Computed values

- Al7P4Sb3 (space group R3m): r2SCAN+D3(BJ)-ATM+SOC (remark: doubtful: it includes the strain energy of another functional's geometry) energy of formation -0.43 eV/atom
- PbZn$_3$TeSe$_2$S (space group No. 6): r2SCAN+SOC energy of formation -0.63 eV/atom
- Ca3MgO4 (space group Pmmm): GGA-PBEsol energy of formation -2.91 eV/atom
- KTaN$_2$ (space group No. 122): LAK energy of formation -1.21 eV/atom
- IrPdMg$_2$ (space group No. 225): HSE06 (remark: doubtful: it includes the strain energy of another functional's geometry) energy of formation -0.61 eV/atom
- Cs$_3$TaS$_2$Se$_2$ (space group No. 42): GGA-PBEsol energy of formation -1.22 eV/atom
- Ca$_4$AuGa (space group No. 123): HSE06 energy of formation -0.41 eV/atom
- CrCoNi2 (space group P4/mmm): GGA-PBEsol (remark: doubtful) energy of formation 0.02 eV/atom
- SrCa2Ga (space group P4/mmm): LDA energy of formation -0.23 eV/atom
- La$_2$InCuSi$_2$ (space group No. 187): HSE06 energy of formation -0.62 eV/atom
- AuSbTe (space group No. 15): PBEsol+D3(BJ) (remark: doubtful: it includes the strain energy of another functional's geometry) energy of formation -0.02 eV/atom
- ordered Hg$_{0.75}$Zn$_{0.25}$S$_{0.75}$Se$_{0.25}$ (space group No. 6): MACE-MPA-0 (machine-learned potential) energy of formation -0.29 eV/atom
- LiZn2ScSe4 (space group I-42m): r²SCAN energy of formation -1.22 eV/atom
- HfPdPb (space group No. 216): PET-OMat-S (machine-learned potential) energy of formation -0.43 eV/atom
- CoZn (space group Pm-3m): LAK energy of formation 0.22 eV/atom
- SnTaS$_3$Se (space group No. 156): MS-PBEl (remark: doubtful: it includes the strain energy of another functional's geometry) energy of formation -0.54 eV/atom
- SrLa$_2$Se$_2$F$_4$ (space group No. 139): HSE06 energy of formation -3.51 eV/atom
- PbCdS$_2$ (space group No. 156): LDA+SOC (remark: doubtful: it includes the strain energy of another functional's geometry) energy of formation -0.48 eV/atom
- ordered Cs$_2$AgP$_{0.5}$As$_{0.5}$ (space group No. 38): r2SCAN+D4 (remark: doubtful: it includes the strain energy of another functional's geometry) energy of formation -0.42 eV/atom
- Ca$_2$Pd$_2$Ag (space group No. 71): r2SCAN+rVV10 (remark: doubtful: it includes the strain energy of another functional's geometry) energy of formation -0.59 eV/atom
- TaNb$_2$Pt$_3$ (space group No. 123): GGA-PBEsol energy of formation -0.67 eV/atom
- Rh2MnAl (space group P4/mmm): optB88-vdW (remark: doubtful: it includes the strain energy of another functional's geometry) energy of formation -0.64 eV/atom
- MgAu$_2$ZnGa (space group No. 156): HSE06 energy of formation -0.38 eV/atom
- MoGa$_2$Al (space group No. 139): WC energy of formation -0.14 eV/atom
- CaMgSe2 (space group R-3m): HSE06 (remark: doubtful: it includes the strain energy of another functional's geometry) energy of formation -1.79 eV/atom
- aluminium chloride (space group No. 167): AM05 (remark: doubtful: it includes the strain energy of another functional's geometry) energy of formation -1.32 eV/atom; vs experiment: AlCl3 (monoclinic, D0_15 type, C2/m): formation enthalpy -705.5 kJ/mol (298 K)
- ordered Mg$_{0.5}$Zn$_{0.5}$Y$_2$ScN (space group No. 139): SevenNet-l3i5 (machine-learned potential) energy of formation -0.87 eV/atom
- Al2B2NAs3 (space group Cm): HSE06 energy of formation -0.15 eV/atom
- alpha′-Ag$_3$In (space group No. 221): WC energy of formation -0.04 eV/atom
- HfTi$_2$Ga (space group No. 123): r²SCAN energy of formation -0.30 eV/atom
- Ca$_2$PF (space group No. 59): MS0 energy of formation -2.26 eV/atom
- Ba$_2$CdGa$_2$O$_6$ (space group No. 12): BEEF-vdW energy of formation -2.01 eV/atom